Simulation summary

At the PBEsol + Landauer transport level, the C54 TiSi2(001) / one sheet of graphene / C54 TiSi2(001) junction (listed from the bottom up, matched at 1:4:1 surface cells, strained by up to 1.8%, each crystal's close-packed rows turned from the last one's by 29° then 29°, with a the shortest axis and c the longest, taking the sheet's zigzag rows) (remark: the same calculation in r2SCAN missed its lab check on sharp joins of pure metals; an idealized interface) shows a specific resistance of 7.44 fΩ m², an average reflection probability R of 79.5 % and an area-normalised Landauer conductance, G/A of 0.1069 ×10¹⁵ S/m².
According to transition-state theory on optB88-vdW//r²SCAN+rVV10, the reaction Ru(tmm)(CO)3 → Ru(tmm)(CO)2* + CO* (Ru(tmm)(CO)3 = tricarbonyl(trimethylenemethane)ruthenium) at a full inhibitor layer of butylphosphonic acid (bound by BuPO3H2 → PC4H10O3* + ½ H2; 5.4 per nm²) on bare Cu(111) slab (cell footprint 1.48 nm², gas pressure set to 10 Pa) (remark: not checked against measurements; a higher saddle may lie on the way; a surface atom is drawn up, over an unknown barrier; an unconfirmed saddle; the inhibitors move aside, over an unknown barrier; with estimated vibrations) has a log10(k/s⁻¹) from the adsorbed state at 250 °C of -15.2.